Calculated properties

With r2SCAN+rVV10, we obtain for the (100) surface of BaNiGa3 in I4mm (4.4 Å film) (remark: doubtful: it includes the strain energy of another functional's geometry) a surface energy per unit area of 0.98 J/m2. Calculations on a (100) slab of Zr2Co2Sn in No. 65 (thickness t = 3.9 Å) with MACE-MPA-0 (machine-learned potential) yield a surface energy per unit area of 1.70 J/m2. With HSE06, we obtain for a (010) slab of V2Se3 in No. 11 (thickness t = 6.5 Å) (remark: doubtful: it includes the strain energy of another functional's geometry) a surface energy per unit area of 0.71 J/m2. With PET-OMAD-S (machine-learned potential), we obtain for a (001) slab of BaWO4 (barium tungstate) in No. 11 (thickness t = 14.6 Å) a surface energy per unit area of 0.30 J/m2.